GaIn2Sr4 (space group R-3m); r2SCAN; electrons per atom (filled shells, Ga 4p) 2.4; band centre from the Fermi level (filled shells, Ga 4p) -1.34 eV
ordered W0.25Mo0.75TeS (space group P-6m2); r2SCAN+rVV10; electrons per atom (filled shells, W 5d) 4.8; band centre from the Fermi level (filled shells, W 5d) -4.26 eV; electrons per atom (filled shells, Mo 4d) 5.4; band centre from the Fermi level (filled shells, Mo 4d) -2.88 eV; electrons per atom (filled shells, Te 5s) 1.8; band centre from the Fermi level (filled shells, Te 5s) -11.42 eV
PtPdAgO4 (space group Imma); r2SCAN; electrons per atom (filled shells, Ag 4d) 9.8; band centre from the valence band top (filled shells, Ag 4d) -2.17 eV; electrons per atom (filled shells, Pd 4d) 8.3; band centre from the valence band top (filled shells, Pd 4d) -3.14 eV; electrons per atom (filled shells, Pt 5d) 7.6; band centre from the valence band top (filled shells, Pt 5d) -4.05 eV
Pt2Co2V (space group Cmcm); r2SCAN; electrons per atom (filled shells, V 3d) 3.8; band centre from the Fermi level (filled shells, V 3d) -2.52 eV; electrons per atom (filled shells, Co 3d) 7.7; band centre from the Fermi level (filled shells, Co 3d) -2.57 eV; electrons per atom (filled shells, Pt 5d) 9.0; band centre from the Fermi level (filled shells, Pt 5d) -4.16 eV
Zr2Ti4Zn3C3 (space group C2/c); r2SCAN; electrons per atom (filled shells, Zr 4d) 3.1; band centre from the Fermi level (filled shells, Zr 4d) -2.31 eV; electrons per atom (filled shells, Ti 3d) 2.9; band centre from the Fermi level (filled shells, Ti 3d) -2.12 eV; electrons per atom (filled shells, Zn 3d) 9.9; band centre from the Fermi level (filled shells, Zn 3d) -6.99 eV
Hf4GeAs (space group P4/mcc); r2SCAN; electrons per atom (filled shells, Hf 5d) 3.1; band centre from the Fermi level (filled shells, Hf 5d) -2.08 eV; electrons per atom (filled shells, Ge 4s) 1.2; band centre from the Fermi level (filled shells, Ge 4s) -9.51 eV; electrons per atom (filled shells, Ge 4p) 3.0; band centre from the Fermi level (filled shells, Ge 4p) -3.63 eV
IrCa3NaO6 (space group R-3c); r2SCAN; electrons per atom (filled shells, Ir 5d) 6.4; band centre from the valence band top (filled shells, Ir 5d) -4.62 eV; electrons per atom (filled shells, O 2p) 5.2; band centre from the valence band top (filled shells, O 2p) -3.31 eV
MnHf5Sb2 (space group I4/mcm); r2SCAN; electrons per atom (filled shells, Hf 5d) 3.2; band centre from the Fermi level (filled shells, Hf 5d) -2.01 eV; electrons per atom (filled shells, Mn 3d) 5.7; band centre from the Fermi level (filled shells, Mn 3d) -2.33 eV; electrons per atom (filled shells, Sb 5s) 1.4; band centre from the Fermi level (filled shells, Sb 5s) -10.61 eV
Sn2Au5Sr (space group Immm); r2SCAN; electrons per atom (filled shells, Au 5d) 9.7; band centre from the Fermi level (filled shells, Au 5d) -4.59 eV; electrons per atom (filled shells, Sn 5s) 1.7; band centre from the Fermi level (filled shells, Sn 5s) -7.56 eV; electrons per atom (filled shells, Sn 5p) 3.0; band centre from the Fermi level (filled shells, Sn 5p) -3.35 eV
K4P2S6·4H2O (space group P21/c); r2SCAN; electrons per atom (filled shells, K 3p) 6.0; band centre from the valence band top (filled shells, K 3p) -12.68 eV; electrons per atom (filled shells, H 1s) 0.4; band centre from the valence band top (filled shells, H 1s) -7.74 eV; electrons per atom (filled shells, P 3p) 2.2; band centre from the valence band top (filled shells, P 3p) -4.61 eV
CuNiZrHf (space group Amm2); r2SCAN; electrons per atom (filled shells, Hf 5d) 3.1; band centre from the Fermi level (filled shells, Hf 5d) -2.27 eV; electrons per atom (filled shells, Zr 4d) 3.2; band centre from the Fermi level (filled shells, Zr 4d) -2.13 eV; electrons per atom (filled shells, Ni 3d) 8.8; band centre from the Fermi level (filled shells, Ni 3d) -2.40 eV
ZnAuSr (space group Pnma); r2SCAN; electrons per atom (filled shells, Au 5d) 9.8; band centre from the Fermi level (filled shells, Au 5d) -4.77 eV; electrons per atom (filled shells, Zn 3d) 10; band centre from the Fermi level (filled shells, Zn 3d) -7.51 eV